DFT results

Q: What does r²SCAN give for rhenium at the Σ9 (114)[1-10] symmetric tilt grain boundary in bcc tungsten (W substitutional site, 1.4 Å off the boundary plane, 1 solute/0.85 nm²) (remark: this method missed its lab check)?
A: The segregation energy from substitutional solution in bulk tungsten (negative when the solute is bound) is -0.46 eV.